First-principles data

We ran HSE06 on O vacancy in the vicinity of the a-InGaZnO4/a-SiO2 interface (3.3 Å from interface 1 in a-InGaZnO4, coordinated by 1 Ga, 1 In and 2 Zn) (remark: one site in one model; one charge is only metastable; the glass itself may hold the carrier; includes a wider rearrangement of the stack; this method missed its lab check) and found that its +1/0 trap level above the valence band edge of amorphous InGaZnO4 is 2.67 eV, its energy from the +1/0 transition level up to the amorphous InGaZnO4 CBM is -0.04 eV, its +1/0 trap level above the valence band edge of amorphous SiO2 is 3.03 eV and its energy from the +1/0 transition level up to the amorphous SiO2 CBM is 4.44 eV. When V_O+NH near the interface of amorphous Al2O3 on amorphous InGaZnO4 (depth in a-Al2O3 = 0.6 Å, relative to interface 1) is calculated with TASK (remark: one site in one model; one charge is only metastable; the glass itself may hold the carrier; the passivant doesn't stay bonded at the defect; the same calculation in HSE06 missed its lab check), the +2/+1 trap level above the valence band edge of amorphous InGaZnO4 is -0.10 eV. We ran HISS on O vacancy in the vicinity of the a-InGaZnO4/a-HfO2 interface (1.4 Å deep in the a-InGaZnO4 layer measured from interface 1, bonded to 1 Ga and 2 Zn) (remark: one site in one model; a metastable level in HSE06; the glass itself may hold the carrier; includes a wider rearrangement of the stack; the carrier is trapped on other atoms nearby; not converged with the cell's size; the same calculation in HSE06 missed its lab check) and found that its +1/0 trap level above the valence band edge of amorphous InGaZnO4 is 3.18 eV.